Compound  Space group  Case  Functional  Remark  Result
V3C2  No. 63  -  DFT (PBEsol)  -  density of states within about 0.4 eV of the Fermi level 0.507 states/eV per atom
Zr6Ru2PtSi6  No. 71  -  DFT (r2SCAN)  -  density of states within about 0.4 eV of the Fermi level 0.558 states/eV per atom; energy of mixing from Zr2RuSi2 and Zr2PtSi2 in the Immm structure 5.156 meV/atom
TaMnB4  No. 191  -  PBEsol+DMFT  -  largest lasting moment of a d shell in the paramagnet 1.596 μB; largest instantaneous moment of a d shell 2.372 μB
Ba2CuO4  No. 139  H(i)⁰, supercell of 35 atoms  DFT (r2SCAN)  doubtful: the average over energy may be far from the value at the Fermi level itself, and can even change the other way  density of states within about 0.4 eV of the Fermi level 0.353 states/eV per atom
Y2SiSe  No. 166  (11-20) slab, 10.1 Å thin film  DFT (LDA)  -  work function 3.52 eV
ScTi3In3  No. 176  (0001) slab, 11.7 Å thin film  DFT (r2SCAN)  -  work function 4.11 eV
Fe2CoPt3  No. 123  Pd(Pt) (site 3 of 4), dopant: Pd, 16.7%  DFT (PBEsol)  -  density of states within about 0.4 eV of the Fermi level 0.919 states/eV per atom; spin polarisation near the Fermi level -44.68 %; net spin moment of the cell 17.04 μB; largest spin moment on one atom 2.890 μB
ilmenite nickel titanate  -  -  PBEsol+DMFT  not the ground state  largest lasting moment of a d shell in the paramagnet 1.836 μB; largest instantaneous moment of a d shell 1.883 μB
hcp erbium  -  (0001) slab, 8.6 Å thin film  DFT (PBEsol)  -  surface energy 0.90 J/m2
BaTiAs2O8  No. 147  -  DFT (r2SCAN)  -  computed widest gap near the Fermi level 3.306 eV; computed gap between filled and empty levels 3.306 eV
Sr2LaF8  No. 71  (001) slab, 18.2 Å thin film  hybrid DFT (HSE06)  doubtful: it includes the strain energy of another functional's geometry  surface energy 0.61 J/m2
YIr2P2  No. 129  (100) slab, 8.2 Å thin film  HISS  -  density of states within about 0.2 eV of the Fermi level 0.196 states/eV per atom
Ca2Pd3Sb2  No. 12  (100) slab, 14.9 Å thin film  MS-PBEl  doubtful: it includes the strain energy of another functional's geometry  surface energy 0.70 J/m2
Hg3TeSe2  Pm  -  PET-OMat-S+D3(BJ) (machine-learned potential)  -  energy of formation -0.12 eV/atom
MgPd3O6  No. 65  v(O)⁰ (3-fold site), 40-atom cell, μi = μi(pure element)  SOGGA  -  defect formation energy 2.08 eV
La2Rh3AuSb4  No. 21  Ca(La), substitution level 1/6  DFT (PBEsol)  -  density of states within about 0.4 eV of the Fermi level 0.512 states/eV per atom